DFT results

| Crystal | System | Functional | Remark | Quadrupole interaction constant C_Q of the ⁷¹Ga nucleus [MHz] |
|---|---|---|---|---|
| a-InGaZnO<sub>4</sub> obtained at a quenching rate of 270 K ps⁻¹ | Ga atom (bonded to 4 O; 2.92 Å from the defect) at an O vacancy (charge 0; the missing O was bonded to 2 In and 1 Ga; nearest metals In at 1.0 Å, In at 2.2 Å, Ga at 2.9 Å, Ga at 3.4 Å and Zn at 3.7 Å) | LAK on r2SCAN geometries | such values missed their lab check; a learned potential made the glass; the structure isn't a minimum in HSE06 | 27.5 |